Calculated properties

| compound | system | theory | remark | log10 of the rate constant (s⁻¹) for reaction from the adsorbed state at 300 °C | log10 of the rate constant (s⁻¹) for reaction from the adsorbed state at 400 °C |
|---|---|---|---|---|---|
| (101) surface of α-cristobalite SiO2 with 4.9 Q³ silanols per nm² | reaction O-H* + SiMe2Cl2 → O-SiMe2Cl* + HCl (first ligand exchange), 1.63 nm² cell | transition-state theory on HSE06-D3(BJ)//r²SCAN+rVV10 with a ωB97M-V cluster correction | r2SCAN+rVV10 missed its lab check on barriers | 4.2 | 5.4 |